{"formula": "sulvanite Cu3NbTe4 (100) surface", "case": "outermost layer a half-occupied layer of Cu, subsurface 2 Te, from the bulk band edges", "xc": "r2SCAN+rVV10", "EA [eV]": 3.5}
{"formula": "CsCeF5", "sg": "P21/c", "case": "(001) surface, ending in CsF over Cs, from the bulk band edges", "xc": "HSE", "EA [eV]": 5.1}
{"formula": "LaP7 (011) surface", "sg": "P21/c, monoclinic", "case": "outermost layer P (out of LaP2), subsurface a half-occupied layer of P, 2 P, LaP (out of LaP2) and 2 P, from the bulk band edges", "xc": "r²SCAN", "EA [eV]": 4.3}
{"formula": "zinc diselenite (001) surface", "sg": "Pbcn, orthorhombic", "case": "outermost layer Se, subsurface O, from the bulk band edges", "xc": "r²SCAN", "EA [eV]": 2.6}